* ZnLaPO (space group #166), -4.5% uniaxial strain along [11-20]: PBEsol energy relative to the unstrained cell 17.74 meV/atom, uniaxial stress, positive in tension -7.023 GPa
* Si4GeSn3 (space group P2), +1.2% uniaxial strain along [001]: HSE12s energy relative to the unstrained cell 1.043 meV/atom, uniaxial stress, positive in tension 1.101 GPa
* hexagonal La2O3 (space group #164), +0.75% uniaxial strain along [1-100]: PET-MAD-S 1.6+D3(BJ) (machine-learned potential) energy relative to the unstrained cell 0.216 meV/atom, uniaxial stress, positive in tension 0.545 GPa
* stannite SnZnCu2Se4, +2% biaxial strain in the (110) plane, other dimensions held: LDA energy relative to the unstrained cell 8.415 meV/atom, mean in-plane stress, positive in tension 3.041 GPa
* Hf2NaN3 (space group #164), -0.5% biaxial strain in the (0001) plane: vdW-DF3-opt2 energy relative to the unstrained cell 1.067 meV/atom, mean in-plane stress, positive in tension -2.417 GPa
* Ca2MgPAs (space group Cmc21), +1.6% biaxial strain in the (010) plane: LDA energy relative to the unstrained cell 3.712 meV/atom, mean in-plane stress, positive in tension 1.618 GPa
* wolframite InTaO4 (space group P2/c), +1% uniaxial strain along [010], other dimensions held: PBEsol energy relative to the unstrained cell 0.934 meV/atom, uniaxial stress, positive in tension 2.461 GPa
* fluorite-type PtAl2 (space group Fm-3m), -3.6% uniaxial strain along [001]: PET-OMAD-S (machine-learned potential) energy relative to the unstrained cell 7.477 meV/atom, uniaxial stress, positive in tension -3.852 GPa
* ordered SnS1.5Se0.5 (space group #46), -1% biaxial strain in the (001) plane: r2SCAN energy relative to the unstrained cell 1.490 meV/atom, mean in-plane stress, positive in tension -0.982 GPa
* SiO2 (space group #72), -3.6% biaxial strain in the (010) plane, other dimensions held: r2SCAN energy relative to the unstrained cell 11.82 meV/atom, mean in-plane stress, positive in tension -4.413 GPa
* rhombohedral Sb2Te3 (space group R-3m), +1.6% uniaxial strain along [1-100], other dimensions held: SCAN+rVV10 energy relative to the unstrained cell 1.884 meV/atom, uniaxial stress, positive in tension 1.187 GPa
* ZnO, -2.25% biaxial strain in the (10-10) plane, other dimensions held: r2SCAN+D4 energy relative to the unstrained cell 12.83 meV/atom, mean in-plane stress, positive in tension -8.134 GPa
* In6As5N (space group #157), +0.5% biaxial strain in the (10-10) plane: GFN1-xTB (tight binding) energy relative to the unstrained cell 0.314 meV/atom, mean in-plane stress, positive in tension 0.398 GPa
* ordered MgHf0.5Ti0.5O3 (space group #146), -1.5% uniaxial strain along [0001]: PBEsol energy relative to the unstrained cell 1.704 meV/atom, uniaxial stress, positive in tension -3.375 GPa
* Sn4Ni (space group #139), -2.4% biaxial strain in the (001) plane: r2SCAN (remark: doubtful) energy relative to the unstrained cell 14.47 meV/atom
* Ba6Se3TeS2 (space group #12), -3% biaxial strain in the (001) plane, other dimensions held: PET-OMat-S (machine-learned potential) energy relative to the unstrained cell 20.00 meV/atom, mean in-plane stress, positive in tension -3.091 GPa
* ZnCdMgO3 (space group #156), -0.5% biaxial strain in the (0001) plane: r2SCAN energy relative to the unstrained cell 0.452 meV/atom, mean in-plane stress, positive in tension -0.972 GPa
* MgNaBN2 (space group #119), -1.5% uniaxial strain along [001]: SevenNet-l3i5 (machine-learned potential) energy relative to the unstrained cell 0.642 meV/atom, uniaxial stress, positive in tension -0.890 GPa
* Ca3N2 (space group #164), -2.4% biaxial strain in the (10-10) plane: r2SCAN+D3(BJ)-ATM energy relative to the unstrained cell 3.411 meV/atom, mean in-plane stress, positive in tension -1.313 GPa
* AsSeCl (space group #156), -1.5% biaxial strain in the (0001) plane: r2SCAN+D3(BJ) energy relative to the unstrained cell 3.720 meV/atom, mean in-plane stress, positive in tension -1.705 GPa
* VAg3Te4 (space group #215), -2% biaxial strain in the (110) plane: PET-OMat-S (machine-learned potential) energy relative to the unstrained cell 2.657 meV/atom, mean in-plane stress, positive in tension -0.512 GPa
* PtS (space group #131), +2% uniaxial strain along [100]: PET-OMat-S (machine-learned potential) energy relative to the unstrained cell 3.141 meV/atom, uniaxial stress, positive in tension 2.741 GPa
* ScRbGeCl6 (space group #149), -2.25% biaxial strain in the (10-10) plane: GAM energy relative to the unstrained cell 2.473 meV/atom, mean in-plane stress, positive in tension -0.409 GPa
* AlBN2 (space group #160), +1.5% uniaxial strain along [0001]: PET-OMat-S (machine-learned potential) energy relative to the unstrained cell 3.714 meV/atom, uniaxial stress, positive in tension 9.600 GPa